Computed values

Ru(0001) with 4.0 Cl/nm² on the terrace, etch step *RuO3 + *Cl → RuO3Cl(g) (the Ru is an adatom, and takes Cl from the terrace), 1.01 nm² cell; rev-vdW-DF2//r²SCAN+rVV10 (remark: not checked against measurements; a higher saddle may lie on the way; a lower path may exist; a structure isn't fully relaxed; the product is barely a minimum); reverse barrier (from the adsorbed products) 0.03 eV
near-interface As dangling bond backed by Al, Ga and In (one each) in an Al2O3 on As-terminated In0.5Ga0.5As(001) stack, 1.0 Å into the In0.5Ga0.5As from interface 2, the lower As-terminated (001) face of In0.5Ga0.5As against Al2O3, total charge 0, reaction: As-H → bare As + H in a nearby bond; RPBE (remark: one path at one site in one model; the bonds that change differ from those named; the products have a lower arrangement; not checked against measurements); reverse barrier 0.58 eV; reaction energy (final less initial state) 0.72 eV
single-silanol-terminated (101) surface of α-cristobalite SiO2 with a hydroxyl density of 4.9 nm⁻², etch step (*O)3Si(SH) + HCl(g) → (*O)3SiCl + H2S(g) (HCl replacing SH), 1.63 nm² cell; RPBE//r²SCAN+rVV10 (remark: r2SCAN+rVV10 missed its lab check on barriers; a higher saddle may lie on the way; a lower path may exist; the saddle covers only a later part of the step; the saddle covers only part of the step); reverse barrier (from the adsorbed products) 1.76 eV
bare bixbyite In2O3(111), reaction Hf(NMe2)4 → Hf(NMe2)3* + NMe2* (dissociative adsorption), 1.78 nm² cell; rev-vdW-DF2//r²SCAN+rVV10 (remark: r2SCAN+rVV10 missed its lab check on barriers; a higher saddle may lie on the way; charge probably enters the slab's conduction band, so it's sensitive to the k-mesh and method; the saddle covers only a later part of the step); reverse barrier 0.95 eV
fluorinated monoclinic ZrO2(-111), with 18.0 F per nm², etch step HCl(g) → Cl (on 1 Zr) + H (on 1 O) (HCl splitting its H-Cl bond, starting over Zr and O), 1.33 nm² cell; HSE06-D3(BJ)//r²SCAN+rVV10 (remark: not checked against measurements; a higher saddle may lie on the way; the saddle covers only a later part of the step; the saddle covers only part of the step; the surface is metastable, as it has a lower form); reverse barrier 0.10 eV
near-interface Si dangling bond with two C and one N back-bonds at nitrided SiO2 on 4H-SiC(11-20), 0.6 Å into the 4H-SiC from interface 1, total charge 0, reaction: Si-H + HF → Si-F + H2; HSE06 (remark: one path at one site in one model; an end point may not be fully relaxed; the products have a lower arrangement; not checked against measurements); reverse barrier 1.82 eV; reaction energy (final less initial state) -0.53 eV
ordinary Si-O bond in the near-interface region of a-SiO2 on a-InGaZnO4, model 2, 2.1 Å into the amorphous SiO2 from interface 1, total charge 0, reaction: Si-O + a free H atom → Si• + H-O; r²SCAN+rVV10 (remark: one path at one site in one model; an end point may not be fully relaxed; a higher saddle may be missing; more than one step, with one saddle converged; the path dips below its end; not checked against measurements); reverse barrier 0.43 eV
near-interface Si dangling bond with three Si back-bonds at HfSiO4/Si(001), 0.6 Å into the Si from interface 1, the upper (001) face of Si against HfSiO4, total charge 0, reaction: Si• + H2O → Si-OH + H; r2SCAN (remark: one path at one site in one model; the released atom ends up bonded, not free; an end point may not be fully relaxed; more than one step, with one saddle converged; the path dips below its end; the products have a lower arrangement; not checked against measurements); reverse barrier 0.59 eV